| Crystal | Space group | Functional | Result |
|---|---|---|---|
| HgK3N5O11 | #62 | r2SCAN | effective electron mass in the b direction 19 mₑ; electron m* (∥ c) 35 mₑ |
| germanium difluoride (GeF2) | #15 | r²SCAN+rVV10 | m_e* (12° from c*) 0.71 mₑ; effective electron mass in the b direction 0.92 mₑ; electron effective mass at 12° from the a axis 2.2 mₑ |
| AmO6SbTi | #149 | r2SCAN | m_e* in the ab plane 6.0 mₑ; electron m* (∥ c) 7.2 mₑ |
| KInS2 | C2/c | r²SCAN+rVV10 | electron effective mass at 3° from the a axis 0.29 mₑ; effective electron mass in the b direction 0.30 mₑ; m_e* (3° from c*) 0.40 mₑ |
| Al2Mg2S3Te2 | #164 | r²SCAN+rVV10 | m_e* in the ab plane 0.29 mₑ; electron m* (∥ c) 1.2 mₑ |
| C10H18O4S2 | #14 | r²SCAN+rVV10 | electron effective mass at 20° from the a axis 16 mₑ; effective mass of electrons at an angle of 20° to [101] 26 mₑ; effective electron mass in the b direction 30 mₑ |
| Fe2RbTe3 | #63 | r²SCAN+rVV10 | electron m* (∥ c) 2.0 mₑ; effective electron mass in the b direction 2.4 mₑ; electron mass parallel to the a-axis 3.2 mₑ |
| AgCoCrF6 | P-31c | r²SCAN+U | m_e* in the ab plane 8.4 mₑ; electron m* (∥ c) 5.5 mₑ |